First-principles data

LuInSe₂ (Amm2, no. 38); r²SCAN; calculated band gap Eg: 0.0 eV
W2ZnO4 (Fd-3m); rev-vdW-DF2; calculated band gap Eg: 0.0 eV
Heusler HfPd₂Sn, on the lattice of TiPd2Sn; WC; calculated band gap Eg: 0.0 eV
Ag₃TiF₇ (Cm, no. 8), on the lattice of Ag3HfF7; LC-ωPBE; calculated band gap Eg: 9.8 eV
Y₃MoO₆ (R3̄, no. 148); HISS; calculated band gap Eg: 3.9 eV
YRu₂Ge₂ (I4/mmm, no. 139), on the lattice of CaRu2Ge2; HISS; calculated band gap Eg: 0.0 eV
Cd2HgSeTe2 (Imm2); HLE17; calculated band gap Eg: 0.7 eV
Be2GePbP4 (I-4); HSE; calculated band gap Eg: 0.8 eV
Pb₂AlTaO₆ (Pmm2, no. 25); HSE; calculated band gap Eg: 2.6 eV
HfZrCr2Mo2 (Imm2); HSE; calculated band gap Eg: 0.0 eV
TiTa₄ (R3̄m, no. 166); PBEsol+DMFT; calculated band gap Eg: 0.0 eV
Cs₂CaGeCl₆ (Fm3̄m, no. 225); HSE12; calculated band gap Eg: 5.1 eV